Crystal	Method	Reaction enthalpy at 298 K [kJ/mol]
gas-phase reaction SiF4 → SiF3 + F	optB88-vdW//PBE0-D3(BJ)	669.8